Formula; Space group; System; Functional; Remark; Result
alpha-quartz silica; P3221; pair made of a hydrogen interstitial defect and a silicon monovacancy (H_{i}–V_{Si}), net spin 0 μB at charge -1 and 1 μB at charge -2; DD-r2SCAN; "a lower electronic state was found; one charge is never the lowest (negative U); such values missed their lab check"; "vertical photoionisation energy for electron release from charge state -2 8.48 eV; vertical emission energy for radiative hole capture at charge state -2 2.10 eV"
cubic Y2O3; Ia-3; Fe on Y's site, on the Y site with 6 O neighbours at a mean 2.28 Å, net spin 4 μB at charge -1 and 3 μB at charge -2, in a metastable form at charge -1; HISS; such values missed their lab check; vertical photoionisation energy for electron release from charge state -2 1.92 eV
beta-Ga2O3; C2/m; Br on O's site, on the O site with 3 Ga neighbours at a mean 1.91 Å, net spin 0 μB at charge +3 and 1 μB at charge +2; DFT-HSE06; "one charge is never the lowest (negative U); the host also self-traps holes; such energies were too low in their lab check"; vertical optical ionization energy, hole to the valence band, initial charge state +3 3.24 eV
monoclinic HfO2; P21/c; C on O's site next to a vacancy of O, on the O site with 4 Hf neighbours at a mean 2.20 Å and the O site with 3 Hf neighbours at a mean 2.08 Å, net spin 0 μB at charge +2 and 1 μB at charge +1, in a metastable form at charge +1; DFT-r2SCAN; "it has rearranged away from the named sites; one charge is never the lowest (negative U); such energies were too low in their lab check"; vertical photoionisation energy for electron release from charge state +1 2.28 eV
rutile SnO2; P42/mnm; Bi on Sn's site, net spin 0 μB at charge +1 and 1 μB at charge 0; HISS; such values missed their lab check; "vertical photoionisation energy for electron release from charge state 0 2.15 eV; vertical emission energy for radiative hole capture at charge state 0 1.90 eV"
monoclinic zirconia; P21/c; carbon interstitial defect (C_{i}), net spin 0 μB at charge +4 and 1 μB at charge +3, in a metastable form at charge +4; DFT-r2SCAN; "one charge is never the lowest (negative U); the host also self-traps holes; such energies were too low in their lab check"; vertical optical ionization energy, hole to the valence band, initial charge state +4 3.64 eV
c-indium oxide; -; carbon on the oxygen site (CO), net spin 1 μB at charge +3 and 0 μB at charge +2; DD-r2SCAN; "it has rearranged away from the named sites; a lower state was found; one charge is never the lowest (negative U); such values missed their lab check"; vertical photoionisation energy for electron release from charge state +2 2.50 eV
rutile germanium dioxide; P42/mnm; gold on the germanium site (AuGe), net spin 1 μB at charge 0 and 2 μB at charge -1; DFT-r2SCAN; such energies were too low in their lab check; "vertical photoionisation energy for electron release from charge state -1 1.58 eV; vertical emission energy for radiative hole capture at charge state -1 0.92 eV"
ordered Hf0.5Zr0.5O2; Pc; pair made of a hydrogen interstitial defect and fluorine on the oxygen site (H_{i}–F_{O}), on the O site with 1 Hf + 2 Zr neighbours at a mean 2.11 Å, net spin 0 μB at charge 0 and 1 μB at charge -1; DFT-r2SCAN; "one charge is never the lowest (negative U); such energies were too low in their lab check"; vertical photoionisation energy for electron release from charge state -1 1.09 eV
beta-silicon nitride; P63/m; carbon on the silicon site (CSi), net spin 0 μB at charge 0 and 1 μB at charge -1; DFT-r2SCAN; "one charge is never the lowest (negative U); such energies were too low in their lab check"; "vertical photoionisation energy for electron release from charge state -1 2.94 eV; vertical emission energy for radiative hole capture at charge state -1 2.05 eV"
4H-silicon carbide; -; pair made of a hydrogen interstitial defect and a silicon antisite on the carbon site (H_{i}–Si_{C}), on the hexagonal site of C, net spin 0 μB at charge +1 and 1 μB at charge 0, in a metastable form at charge +1; DD-r2SCAN; "one charge is never the lowest (negative U); such values missed their lab check"; "vertical photoionisation energy for electron release from charge state 0 2.33 eV; vertical emission energy for radiative hole capture at charge state 0 1.17 eV"
zinc-blende Si0.5Ge0.5; -; pair made of a hydrogen interstitial defect and carbon on the silicon site (H_{i}–C_{Si}), an ordered alloy, net spin 1 μB at charge 0 and 0 μB at charge -1, in a metastable form at charge -1; DFT-HSE06; "the same atoms are lower as another defect; such energies were too low in their lab check"; "vertical photoionisation energy for electron release from charge state -1 0.41 eV; vertical emission energy for radiative hole capture at charge state -1 0.69 eV; vertical optical ionization energy, hole to the valence band, initial charge state 0 1.06 eV"
rutile titanium dioxide; -; zinc on the titanium site (ZnTi), net spin 1 μB at charge -1 and 0 μB at charge -2; DD-r2SCAN; "one charge is never the lowest (negative U); depends on the cell's size; the host also self-traps holes; such values missed their lab check"; vertical optical ionization energy, hole to the valence band, initial charge state -1 1.85 eV